First-principles data

r2SCAN predicts that CaRh6Sn3Si (No. 187) has an occupation n_3p per Si atom of 2.6 and a normalized first moment of the occupied Si 3p projected density of states about E_F of -4.39 eV.

r2SCAN gives Y2Zn3Sn3 (No. 47) an occupation n_5p per Sn atom of 3.0 and a normalized first moment of the occupied Sn 5p projected density of states about E_F of -3.13 eV.

r2SCAN gives ordered Ta0.5Nb1.5Se3 (No. 182) an occupation n_5d per Ta atom of 4.0, an occupied Ta 5d band center relative to the valence band maximum of -3.02 eV, an occupation n_4d per Nb atom of 4.3, an occupied Nb 4d band center relative to the valence band maximum of -3.14 eV, an occupation n_4p per Se atom of 4.3 and an occupied Se 4p band center relative to the valence band maximum of -4.34 eV.

r2SCAN predicts that PrPd2As2 (No. 139) has an occupation n_5d per Pr atom of 2.1, a normalized first moment of the occupied Pr 5d projected density of states about E_F of -2.84 eV, an occupation n_4d per Pd atom of 9.3, a normalized first moment of the occupied Pd 4d projected density of states about E_F of -3.45 eV, an occupation n_4s per As atom of 1.6 and a normalized first moment of the occupied As 4s projected density of states about E_F of -11.99 eV.

r2SCAN gives Ba2Au3InSn4 (P-4m2) an occupation n_5p per In atom of 2.2, a normalized first moment of the occupied In 5p projected density of states about E_F of -3.80 eV, an occupation n_5s per Sn atom of 1.6, a normalized first moment of the occupied Sn 5s projected density of states about E_F of -7.30 eV, an occupation n_5p per Sn atom of 3.1 and a normalized first moment of the occupied Sn 5p projected density of states about E_F of -2.84 eV.

r2SCAN predicts that Ta3Mn8Ga (No. 156) has an occupation n_4p per Ga atom of 2.7 and a normalized first moment of the occupied Ga 4p projected density of states about E_F of -3.67 eV.

r2SCAN gives Sc4Ir3Ga (P4/mmm) an occupation n_3d per Sc atom of 1.9, a normalized first moment of the occupied Sc 3d projected density of states about E_F of -2.81 eV, an occupation n_5d per Ir atom of 8.0, a normalized first moment of the occupied Ir 5d projected density of states about E_F of -3.13 eV, an occupation n_4s per Ga atom of 1.3 and a normalized first moment of the occupied Ga 4s projected density of states about E_F of -6.97 eV.

r2SCAN gives Au6ZnAl (P-6m2) an occupation n_5d per Au atom of 9.7, a normalized first moment of the occupied Au 5d projected density of states about E_F of -4.90 eV, an occupation n_3d per Zn atom of 10, a normalized first moment of the occupied Zn 3d projected density of states about E_F of -7.90 eV, an occupation n_3p per Al atom of 2.6 and a normalized first moment of the occupied Al 3p projected density of states about E_F of -4.45 eV.

r2SCAN gives LaRhCN (No. 129) an occupation n_5d per La atom of 1.8, a normalized first moment of the occupied La 5d projected density of states about E_F of -3.62 eV, an occupation n_4f per La atom of 0.2, a normalized first moment of the occupied La 4f projected density of states about E_F of -2.77 eV, an occupation n_4d per Rh atom of 8.1 and a normalized first moment of the occupied Rh 4d projected density of states about E_F of -3.31 eV.

r2SCAN predicts that Pt8Zn2As (No. 123) has an occupation n_5d per Pt atom of 9.0, a normalized first moment of the occupied Pt 5d projected density of states about E_F of -3.28 eV, an occupation n_3d per Zn atom of 10, a normalized first moment of the occupied Zn 3d projected density of states about E_F of -7.04 eV, an occupation n_4s per As atom of 1.6 and a normalized first moment of the occupied As 4s projected density of states about E_F of -12.49 eV.

r2SCAN predicts that Cr2VSe4 (C2/m) has an occupation n_3d per Cr atom of 4.8, an occupied Cr 3d band center relative to the valence band maximum of -2.64 eV, an occupation n_3d per V atom of 3.8, an occupied V 3d band center relative to the valence band maximum of -1.42 eV, an occupation n_4p per Se atom of 4.6 and an occupied Se 4p band center relative to the valence band maximum of -3.53 eV.

r2SCAN+U predicts that CoMnWO6 (No. 163) has an occupation n_3d per Co atom of 7.1, an occupied Co 3d band center relative to the valence band maximum of -2.55 eV, an occupation n_3d per Mn atom of 4.8, an occupied Mn 3d band center relative to the valence band maximum of -4.27 eV, an occupation n_5d per W atom of 2.9 and an occupied W 5d band center relative to the valence band maximum of -4.97 eV.

r2SCAN gives TiMn3Co4 (No. 229) an occupation n_3d per Ti atom of 3.0, a normalized first moment of the occupied Ti 3d projected density of states about E_F of -2.45 eV, an occupation n_3d per Mn atom of 5.7, a normalized first moment of the occupied Mn 3d projected density of states about E_F of -2.17 eV, an occupation n_3d per Co atom of 7.9 and a normalized first moment of the occupied Co 3d projected density of states about E_F of -1.94 eV.

r2SCAN predicts that La2MgIr5B2 (No. 127) has an occupation n_5d per La atom of 2.4, a normalized first moment of the occupied La 5d projected density of states about E_F of -3.51 eV, an occupation n_4f per La atom of 0.3, a normalized first moment of the occupied La 4f projected density of states about E_F of -2.43 eV, an occupation n_5d per Ir atom of 7.9 and a normalized first moment of the occupied Ir 5d projected density of states about E_F of -2.97 eV.

r2SCAN predicts that CuZn15 (No. 187) has an occupation n_3d per Cu atom of 9.8, a normalized first moment of the occupied Cu 3d projected density of states about E_F of -3.68 eV, an occupation n_3d per Zn atom of 10 and a normalized first moment of the occupied Zn 3d projected density of states about E_F of -8.20 eV.

r2SCAN gives Sr2NiIr2 (No. 71) an occupation n_3d per Ni atom of 8.9, a normalized first moment of the occupied Ni 3d projected density of states about E_F of -1.40 eV, an occupation n_5d per Ir atom of 8.3 and a normalized first moment of the occupied Ir 5d projected density of states about E_F of -2.83 eV.